DFT results

mBEEF gives MgScIrNi in F-43m (on the lattice of MgScIrRh) a magnetic moment of 0.06 μB per atom.

Measurements on Sr (Fm-3m) find a transverse speed of sound of 1520 m/s, or 1.52 km/s. Measurements on Sr (fcc, Fm-3m) find a Debye temperature of 148 K. Measurements on Sr (α (Cu type, fcc), Fm-3m) find a longitudinal speed of sound of 2780 m/s. LDA gives hcp Sr a longitudinal speed of sound in a polycrystal of 2.682 km/s, a transverse speed of sound in a polycrystal of 1.436 km/s and an elastic Debye temperature of 130.7 K.

r2SCAN gives GaAlB3N5 in R3m (+1.5% biaxial strain in the (0001) plane, other dimensions held) an energy relative to the unstrained cell of 7.103 meV/atom and a mean in-plane stress, positive in tension of 9.344 GPa.

HSE06 gives L10 NiFe in #123 (+3% uniaxial strain parallel to [100]) a lowest optical phonon at the zone centre (negative if imaginary) of 216.6 cm⁻¹.

HSE06 predicts that orthorhombic MgAlIn2 in #22 has a theoretical band gap of 0.00 eV.

WC gives tetragonal SrAlPd2Ga in #119 a density of states within about 0.2 eV of the Fermi level of 0.500 states/eV per atom.

r2SCAN+rVV10 predicts that trigonal Ir4S3OCl4 in #156 has a lowest optical phonon at the zone centre (negative if imaginary) of 101.7 cm⁻¹.

HSE06 gives orthorhombic ordered TaAl1.5In0.5 in #69 a density of states within about 0.2 eV of the Fermi level of 0.435 states/eV per atom, a shear modulus (Hill average) of 45.56 GPa, a Young's modulus (Hill average) of 118.9 GPa, a Poisson's ratio (Hill average) of 0.305, a longitudinal speed of sound in a polycrystal of 4.822 km/s and a transverse speed of sound in a polycrystal of 2.554 km/s.